crystal  space group  system  lab value  functional  result
In4PAsSb2  Pmm2, no. 25  +0.5% biaxial strain in the (001) plane  -  r2SCAN  softest optical mode frequency at q = 0 (negative if unstable) 37.52 cm-1
KCsBrI  R3m, no. 160  +2% uniaxial strain along [0001], other dimensions held  -  PBEsol  softest optical mode frequency at q = 0 (negative if unstable) 50.36 cm-1; one-third of the trace of the high-frequency dielectric tensor 2.784; direction-averaged n(0) 1.668; refractive index difference n_e − n_o 0.009
Pb4Mn  Im-3m, no. 229  -  -  HSE06  softest optical mode frequency at q = 0 (negative if unstable) -30.03 cm-1
In4N2PSb  P3m1, no. 156  -3% biaxial strain in the (0001) plane, other dimensions held  -  GAM  softest optical mode frequency at q = 0 (negative if unstable) 28.77 cm-1
In3PAsSb  P3m1, no. 156  -  -  PBEsol  softest optical mode frequency at q = 0 (negative if unstable) 24.86 cm-1
OsLaSi3  I4mm, no. 107  -2% biaxial strain in the (001) plane  -  HSE06  softest optical mode frequency at q = 0 (negative if unstable) 131.2 cm-1
C49 HfGe2  -  -1% uniaxial strain along [001]  -  PBEsol  softest optical mode frequency at q = 0 (negative if unstable) 79.45 cm-1
SrAl2O4  Pnma  -  SrAl2O4 (P21): refractive index 1.649 (at 589 nm, least principal value)  PBEsol  softest optical mode frequency at q = 0 (negative if unstable) 103.1 cm-1; one-third of the trace of the high-frequency dielectric tensor 3.692; direction-averaged n(0) 1.921
Pb2HgMgP4  I-4, no. 82  -  -  r2SCAN  softest optical mode frequency at q = 0 (negative if unstable) 43.69 cm-1; phonon thermal conductivity along the c-axis at room temperature 3.762 W m-1 K-1
chalcopyrite SnZnAs2  I-42d, no. 122  +0.5% biaxial strain in the (001) plane  -  PBEsol  softest optical mode frequency at q = 0 (negative if unstable) 59.53 cm-1
GaInS2Se  Cm, no. 8  -  -  MACE-MPA-0 (machine-learned potential)  softest optical mode frequency at q = 0 (negative if unstable) 26.16 cm-1
Zn3Mg2Ca  P4/mmm, no. 123  -  -  optPBE-vdW  softest optical mode frequency at q = 0 (negative if unstable) 75.80 cm-1